formula; symmetry; system; theory; remark; magnetic moment [μB per atom]
MgMnPd6; #107; -; AM05; -; 0.6
MgGdAg; P-62m; (10-10) surface, 13.2 Å film; LDA (VWN); not the ground state; 2.4
GdPtSi; -; (110) slab, ~7 Å thick, outermost Pt replaced by Au; r²SCAN; -; 2.5
U2PtC2; I4/mmm; -; r²SCAN; -; 0.6
CrN5Nb4; #87; -; r2SCAN+rVV10; -; 0.3
scheelite-type thulium vanadate; -; -; HSE; -; 0.3
KCrO2; P63/mmc; (11-20) surface, 6.1 Å film; HSEsol; not the ground state; 0.8
Mn6Co5Ga; Cmmm; -; GGA-PBEsol; -; 2.0
AgMn2Pt; #22; -; SOGGA11; -; 2.1
Co3Ni2Rh (11-20); #156; 5.1 Å thick film; GGA-PBEsol; -; 1.3
Sc3CoCu2; P4/mmm; (110) surface, 8.9 Å film; r²SCAN; -; 0.1
BrCs2F2I3Ru; #42; -; r²SCAN; -; 0.2
LaO6ScTi2; #146; -; OFR2; -; 0.2
FePdRh (110); #129; 7.6 Å thick film; LDA; -; 1.1
I6Mg2Mn; #162; two-dimensional crystal, 2-layer stack; HSE; -; 0.6
C3Cr2Ti2 (10-11); #166; 10.1 Å thick film; r²SCAN; -; 0.5